According to HSE06//r²SCAN+rVV10, the reaction HCl(g) → HCl(surface, split or whole) on aminated monoclinic HfO2(001), with 3.8 bridging NH2 and 3.8 bridging OH per nm², after adsorbing 3.8 HCl per nm² (1.05 nm² cell) (remark: not checked against measurements; a rebuilt layer, which a real surface needn't reach; the starting surface has a lower form) has a mean reaction energy (from zero up to this coverage) of -1.52 eV and a mean reaction energy (from 1.9 per nm² up to this coverage) of -1.38 eV.
At the rev-vdW-DF2//r²SCAN+rVV10 level, the reaction H(surface) + 1/2 F2(g) → F(surface) + 1/2 H2(g) on H-terminated Si(111) surface, one H atop each top Si atom, after F substitution of 7.8 H nm⁻² (1.15 nm² cell) (remark: r2SCAN+rVV10 missed its lab check on metals) shows a mean reaction energy (from zero up to this coverage) of -3.64 eV.
At the r²SCAN+rVV10 level, the reaction N(g) → N(surface) on initially unpassivated copper (100) surface with nitrogen adsorbed to an areal density of 1.0 atoms/nm² (1.01 nm² cell) (remark: this method missed its lab check) shows a mean reaction energy (from zero up to this coverage) of -4.62 eV.
At the rev-vdW-DF2//r²SCAN+rVV10 level, the reaction 1/2 H2(g) → H(surface) on initially unpassivated aluminum (111) surface with hydrogen adsorbed to an areal density of 10.9 atoms/nm² (0.83 nm² cell) (remark: r2SCAN+rVV10 missed its lab check; a rebuilt layer, which a real surface needn't reach) shows a mean reaction energy (from zero up to this coverage) of 0.09 eV and a mean reaction energy (from 7.3 per nm² up to this coverage) of 0.11 eV.